First-principles data

formula, space group, method, energy of formation [eV per atom], measured
trimagnesium diphosphide (Mg₃P₂), "P-3m1, no. 164", HSE06 hybrid DFT, -0.7, "Mg3P2 (cubic, Ia-3): formation enthalpy = -466 kJ/mol"
V₂Mn₅Co₂Ga₃, "Immm, no. 71", r2SCAN meta-GGA, -0.3, -
ScZr2N3, P63mc, DFT (PBEsol), -2.0, -
GaAlSe₃, "Cc, no. 9", r²SCAN+rVV10, -0.8, -
yttrium sesquisulfide (Y₂S₃), "Pbcn, no. 60", r²SCAN+rVV10, -2.4, Y2S3 (P21/m): formation enthalpy = -1180 kJ/mol (298 K)
baddeleyite-type NbON, P21/c, HSE06 hybrid DFT, -1.8, -
Be₄SeS₃, "P-43m, no. 215", r²SCAN+rVV10, -1.2, -
molybdenum diboride (MoB₂), "P6₃/mmc, no. 194", r2SCAN meta-GGA, -0.3, MoB2 (phase not stated): formation enthalpy = -23 kcal/mol (298 K)
grumiplucite (Bi₂HgS₄), -, r²SCAN+D4, -0.4, -
TbScGeSiH₂, "Amm2, no. 38", r2SCAN meta-GGA, -0.7, -
CuZnS₂, "R3m, no. 160", r2SCAN meta-GGA, -0.6, -
Y₂Cu₉Zn₈, "R-3m, no. 166", r2SCAN meta-GGA, -0.2, -
HgZnSi2As4, I-4, HSEsol, -0.2, -
elemental gallium (Ga), "Pnnm, no. 58", r2SCAN meta-GGA, 0.1, -
MgZn₄Be₃Te₈, "P1, no. 1", r2SCAN meta-GGA, -0.6, -
UAu₂Sn, "I4/mmm, no. 139", r2SCAN meta-GGA, -0.4, -